When wurtzite AlN doped with Si (12.5% of cation sites), charge-compensated by cation vacancies (4.17% of cation sites) (fully relaxed, single Al40Si6N48 SQS) is calculated with r²SCAN+rVV10 (remark: this method missed its lab check), the optical permittivity perpendicular to c is 4.20 and the optical permittivity along c is 4.39.
When Be and Ti co-doped wurtzite GaN (16.7% and 16.7% of cation sites, respectively) (fully relaxed, single Ga32Be8Ti8N48 SQS) is calculated with HSE (remark: the same calculation in r2SCAN+rVV10 missed its lab check), the optical permittivity perpendicular to c is 5.54 and the optical permittivity along c is 5.74.
When Li and P co-doped wurtzite GaN (4.17% and 4.17% of cation sites, respectively) (fully relaxed, single Ga44Li2P2N48 SQS) is calculated with r²SCAN (remark: the same calculation in r2SCAN+rVV10 missed its lab check), the optical permittivity perpendicular to c is 5.33 and the optical permittivity along c is 5.48.
When Mg and V co-doped wurtzite AlN (16.7% and 8.33% of cation sites, respectively) (fully relaxed, single Al36Mg8V4N48 SQS) is calculated with r²SCAN (remark: the same calculation in r2SCAN+rVV10 missed its lab check), the optical permittivity perpendicular to c is 4.87 and the optical permittivity along c is 5.13.
When wurtzite AlN doped with 33.3% Sc on the cation sites ((0001) epitaxial film, +2% biaxial strain, alloy modeled by one Al32Sc16N48 SQS) is calculated with GGA-PBEsol (remark: the same calculation in r2SCAN+rVV10 missed its lab check), the optical permittivity perpendicular to c is 5.46 and the optical permittivity along c is 5.85.
When layer-ordered wurtzite AlN with B on 16.7% of cation sites, filling one basal plane after the next adjacent one (no external stress, supercell composition Al40B8N48) is calculated with r²SCAN+rVV10 (remark: this method missed its lab check), the optical permittivity perpendicular to c is 4.31 and the optical permittivity along c is 4.43.
When wurtzite Al0.67Sc0.33N doped with 12.5% In on the cation sites (fully relaxed, single Al26Sc16In6N48 SQS) is calculated with r²SCAN (remark: the same calculation in r2SCAN+rVV10 missed its lab check), the optical permittivity perpendicular to c is 5.21 and the optical permittivity along c is 5.47.
When wurtzite AlN co-doped with 25% Mg and 25% Zr on the cation sublattice, with the dopants forming complete columns along the c axis (no external stress, supercell composition Al24Mg12Zr12N48) is calculated with GGA-PBEsol (remark: the same calculation in r2SCAN+rVV10 missed its lab check), the optical permittivity perpendicular to c is 5.61 and the optical permittivity along c is 5.98.
When wurtzite Al0.75Sc0.25N with Si on 18.8% of the cation sites and compensating vacancies on 6.25% of the cation sites (stress-free, one quasi-random Al24Sc12Si9N48 cell) is calculated with DFT-LDA (remark: the same calculation in r2SCAN+rVV10 missed its lab check), the optical permittivity perpendicular to c is 5.25 and the optical permittivity along c is 5.53.
When wurtzite GaN with Nd on 16.7% of the cation sites (stress-free, one quasi-random Ga40Nd8N48 cell) is calculated with r²SCAN (remark: the same calculation in r2SCAN+rVV10 missed its lab check), the optical permittivity perpendicular to c is 6.07 and the optical permittivity along c is 6.14.
When w-Al0.67Sc0.33N:(Zn,O) with Zn substituting 4.17% of cations and O substituting 4.17% of anions (fully relaxed, single Al30Sc16Zn2N46O2 SQS) is calculated with HSE (remark: the same calculation in r2SCAN+rVV10 missed its lab check), the optical permittivity perpendicular to c is 4.72 and the optical permittivity along c is 4.98.
We ran GGA-PBEsol on wurtzite GaN with Y on 16.7% of the cation sites ((0001) film at +2% biaxial strain, one quasi-random Ga40Y8N48 cell) (remark: the same calculation in r2SCAN+rVV10 missed its lab check) and found that its optical permittivity perpendicular to c is 6.43 and its optical permittivity along c is 6.47.
When wurtzite GaN with Li on 12.5% of the cation sites and Si on 25% of the cation sites (stress-free, one quasi-random Ga30Si12Li6N48 cell) is calculated with r²SCAN+rVV10 (remark: this method missed its lab check), the optical permittivity perpendicular to c is 4.98 and the optical permittivity along c is 5.16.
When wurtzite Al0.75Sc0.25N doped with 16.7% Y on the cation sites (fully relaxed, single Al28Sc12Y8N48 SQS) is calculated with r²SCAN+rVV10 (remark: this method missed its lab check), the optical permittivity perpendicular to c is 5.24 and the optical permittivity along c is 5.42.
When Mg and Zr co-doped wurtzite GaN (4.17% and 4.17% of cation sites, respectively) (fully relaxed, single Ga44Mg2Zr2N48 SQS) is calculated with HSE (remark: the same calculation in r2SCAN+rVV10 missed its lab check), the optical permittivity perpendicular to c is 5.15 and the optical permittivity along c is 5.31.
When wurtzite GaN doped with 16.7% Gd on the cation sites (fully relaxed, single Ga40Gd8N48 SQS) is calculated with r²SCAN (remark: the same calculation in r2SCAN+rVV10 missed its lab check), the optical permittivity perpendicular to c is 5.87 and the optical permittivity along c is 5.97.